1. LiGe2N3 (Cmc21), at 300 K: r2SCAN meta-GGA cubic anharmonic force as a percentage of the harmonic force at classical thermal displacements 14, Γ_4ph as a percentage of Γ_total for heat-carrying phonons 2, Wigner coherence term as a percentage of total κL 0.00
2. NiS5Ta (Cmcm, orthorhombic), 600 K: r2SCAN+rVV10 cutoff frequency for 50% of the phonon heat transport in 100 nm grains 76 1/cm, cutoff frequency for 90% of the phonon heat transport in 100 nm grains 180 1/cm
3. Fe2P-type GePt2, holes: r2SCAN with spin–orbit coupling (remark: The undoped crystal's own electrons and holes change the coefficient by 10 μV/K or more up to 10²¹ per cm³ at 300 K, up to 10²¹ at 600 K and up to 10²¹ at 900 K, and the second set's often at heavier doping and lower temperature too. Those values hang on the overlap, and on giving electrons and holes the same relaxation time. HSE06 gives these bands no gap) thermopower at 900 K for a doping level of 1e+18 cm⁻³ 8 μV K⁻¹, thermopower at 900 K for a doping level of 1e+19 cm⁻³ 8 μV K⁻¹, thermopower at 900 K for a doping level of 1e+20 cm⁻³ 8 μV K⁻¹, thermopower at 900 K for a doping level of 1e+21 cm⁻³ 8 μV K⁻¹
4. Nb2S9 (P-1, triclinic): r2SCAN and r2SCAN+rVV10 optical dielectric constant 6.49, lattice contribution to the static dielectric constant 0.72, refr. index 2.55, optical birefringence 0.632, normal-incidence reflectivity from ε∞ 0.190, electronic part of the polarisability (αel) 38.1 Å³ per formula unit
5. Mg3O14P2Pb3Te (P321, trigonal): r2SCAN meta-GGA thin-film piezo coefficient e31f (max.) 1.44 C/m2, maximum energy harvesting figure of merit 8.8 GPa
6. Ge3Te2Se (Pmmn): HSE06 with spin–orbit coupling intrinsic σ/τ at 300 K 0.00034 ×10¹⁸ per Ω m s, intrinsic σ/τ at 600 K 0.11 ×10¹⁸ per Ω m s, intrinsic σ/τ at 900 K 1.2 ×10¹⁸ per Ω m s
7. monoclinic ErLiO2, holes: HSE06 hybrid DFT thermopower at 600 K for a doping level of 1e+18 cm⁻³ 810 μV K⁻¹, thermopower at 600 K for a doping level of 1e+19 cm⁻³ 611 μV K⁻¹, thermopower at 600 K for a doping level of 1e+20 cm⁻³ 413 μV K⁻¹, thermopower at 600 K for a doping level of 1e+21 cm⁻³ 216 μV K⁻¹
8. Ba2O8Si2Ti (P4bm, tetragonal): r2SCAN meta-GGA (remark: signs depend on the cell's orientation) linear electrooptic coefficient r51 (ionic term) 3.43 pm/V, linear electrooptic coefficient r13 (ionic term) 1.58 pm/V, linear electrooptic coefficient r33 (ionic term) -0.12 pm/V
9. NiPZr2 (P21/m, monoclinic): r2SCAN meta-GGA pressure coefficient of the highest-frequency mode 3.6 cm-1/GPa, −d ln ω_max/d ln V 1.68, minimum of −∂ln ωi/∂ln V over modes with ωi ≥ 50 cm-1 1.0, bulk modulus (K) 162 GPa
10. GeIn4S3 (I4/mmm, tetragonal): r2SCAN with spin–orbit coupling (remark: The undoped crystal's own electrons and holes change the coefficient by 10 μV/K or more up to 10²¹ per cm³ at 300 K, up to 10²¹ at 600 K and up to 10²¹ at 900 K, and the second set's often at heavier doping and lower temperature too. Those values, of which some even have their sign reversed, hang on the overlap, and on giving electrons and holes the same relaxation time. r2SCAN can close a real gap. HSE06 gives these bands no gap) intrinsic σ/τ at 300 K 500 ×10¹⁸ per Ω m s, intrinsic σ/τ at 600 K 500 ×10¹⁸ per Ω m s, intrinsic σ/τ at 900 K 490 ×10¹⁸ per Ω m s
11. NaCl-type NTb, 300 K: r2SCAN meta-GGA median phonon mean free path for heat conduction 21 nm, median group velocity of heat-carrying phonons 2.8 km/s, τ_median of heat-conducting phonons 8.6 ps
12. CdAlSbSe (R3m), electrons: r2SCAN with spin–orbit coupling (remark: The undoped crystal's own electrons and holes change the coefficient by 10 μV/K or more up to 10¹⁸ per cm³ at 900 K, and the second set's often at heavier doping and lower temperature too. Those values hang on the gap, and on giving electrons and holes the same relaxation time. r2SCAN usually makes a gap too narrow. HSE06 gives these bands a gap of 1.06 eV) thermopower at 900 K for a doping level of 1e+18 cm⁻³ -376 μV K⁻¹, thermopower at 900 K for a doping level of 1e+19 cm⁻³ -203 μV K⁻¹, thermopower at 900 K for a doping level of 1e+20 cm⁻³ -74 μV K⁻¹